First-principles data

crystal & space group & case & functional & remark & result \\
\hline
biaxially strained H-covered Ge(001)-(2×1), ε = −3.0% & - & reaction H* + H* → H2(g) (recombinative desorption) at neighbouring atoms of two dimers in one row (Ge-H and Ge-H), 2.41 nm² cell & HSE06-D3(BJ)//r2SCAN+rVV10 with a ωB97M-V cluster correction & not checked against measurements & reaction energy (to the separated products) 1.79 eV \\
Nb-doped 2H-MoSe$_{2}$ (P63/mmc, 12.5% of Mo sites substituted, 2.0×10²¹ cm⁻³) & - & bulk layered crystal, periodic array of neutral dopants, at the undoped r2SCAN+rVV10 lattice, no spin-orbit coupling & r2SCAN on r2SCAN+rVV10 geometries & not checked against measurements & Fermi level below the valence band edge (undoped host with as many holes in rigid bands) 0.466 eV; density of states at the Fermi level (undoped host with as many holes in rigid bands) 1.3e+22 per eV per cm³ \\
H-covered 4H-SiC(000$\bar{1}$) with bilayer steps, apart from the reacting sites & - & reaction PH3(g) → PH2* + H* (dissociative adsorption; PH2 goes to the Si atom and H to the C atom) at an atom of a step's edge and a top atom bonded to it (bare Si and bare C), 2.62 nm² cell & r2SCAN+rVV10 & - & length of the new P-Si bond in the product 2.30 Å; length of the new H-C bond in the product 1.10 Å \\
monoclinic niobium arsenide Nb$_{7}$As$_{4}$ & C2/m & r2SCAN structure, axes b < c < a & DFT (r2SCAN) & - & mean Fermi velocity 3.09 ×10⁵ m/s \\